DFT results

Task: estimate the r²SCAN+rVV10 result for trigonal CrVAs₂O₆ (P-31c, no. 163).
Answer: volume 13.0 Å³ per atom

Q: What does DD-r²SCANH with spin-orbit coupling give for monoclinic Ag₂TeS₃ (Cc, no. 9)?
A: The excess of the least direct gap over the band gap by DD-r2SCANH is 0.10 eV.

Task: estimate the DFT (r2SCAN) result for Th7C5 (Immm).
Answer: density 10.45 g/cm³, cohesive energy 6.99 eV/atom and states at Fermi level 0.64 per eV per atom

Task: estimate the DFT (r2SCAN) result for ScMgSi (Cmcm).
Answer: density 2.79 g/cm³, cohesive energy 3.90 eV/atom and states at Fermi level 0.57 per eV per atom